r2SCAN+rVV10 gives c-BN(100)/orthorhombic CsPbBr3(010) a work of separation of 0.546 J/m², a shortest distance across of 2.13 Å and an interface dipole of -0.0264 eV.
r2SCAN+rVV10 gives hexagonal LaGa2(10-12)/rock-salt LiH(100) (remark: this method failed a lab check: work of separation) a work of separation of 0.682 J/m².
r2SCAN+rVV10 gives antifluorite K2Te(110)/cubic PbTiO3(100), fit 2 a work of separation of 0.666 J/m², a shortest distance across of 2.65 Å and an interface dipole of -0.421 eV.
r2SCAN+rVV10 gives hexagonal Ru(0001)/cubic PtAl(111), fit 2 a work of separation of 3.89 J/m², a shortest distance across of 2.47 Å and a contact potential of 0.484 eV.
r2SCAN+rVV10 predicts that fcc Pt(111)/hexagonal Ti(0001), fit 2 has a work of separation of 6.44 J/m², a shortest distance across of 2.40 Å and a contact potential of 1.13 eV.
r2SCAN+rVV10 predicts that fcc Cu(111)/NaCl-type ThGe(100) has a work of separation of 2.47 J/m², a shortest distance across of 2.44 Å and a contact potential of 1.10 eV.
r2SCAN+rVV10 predicts that orthorhombic Ag3Sn(100)/hexagonal AlN(0001)A, fit 2 (remark: this method failed a lab check: work of separation) has a work of separation of 1.59 J/m².
r2SCAN+rVV10 predicts that trigonal Sc2C(01-11)/hexagonal AlN(10-10) (remark: this method failed a lab check: work of separation) has a work of separation of 2.33 J/m².
r2SCAN+rVV10 predicts that fergusonite NdNbO4(010)/monoclinic YNbO4(010) has a work of separation of 1.96 J/m², a shortest distance across of 2.38 Å and an interface dipole of -0.256 eV.
r2SCAN+rVV10 predicts that trigonal BaMg2As2(10-11)/trigonal SrMg2As2(10-11) has a work of separation of 1.26 J/m², a shortest distance across of 2.68 Å and an interface dipole of -0.348 eV.
r2SCAN+rVV10 gives wurtzite-derived Mg2PN3(100)/monoclinic Ta2O5(100) a work of separation of 2.57 J/m², a shortest distance across of 2.01 Å and an interface dipole of -2.58 eV.
r2SCAN+rVV10 gives rutile IrO2(110)/CaFe2O4-type SrIn2O4(001) (remark: this method failed a lab check: work of separation) a work of separation of 1.65 J/m².